DFT results

crystal; system; functional; remark; shortest S-C bond length between adsorbate and surface [Å]; largest C-H bond length change upon adsorption [Å]; largest S-C bond length change upon adsorption [Å]
EtSH adsorbed on bare diamond(100), with symmetric dimers (2×1); coverage 0.99 per nm², intact; r2SCAN+rVV10; "a lower magnetic state wasn't used; at best metastable, as a reacted form is lower in r2SCAN+rVV10"; 2.36; 0.021; -0.020